BSE on r2SCAN run on GeH3Cl (space group Cmc21) finished: Cl K-edge linear dichroism = 0.35 Mb, BSE core-exciton binding energy of the first Cl K-edge peak = 3.1 eV
BSE on r2SCAN run on SbCl5 (space group P63/mmc) finished: Cl K-edge linear dichroism = 0.34 Mb, BSE core-exciton binding energy of the first Cl K-edge peak = 2.4 eV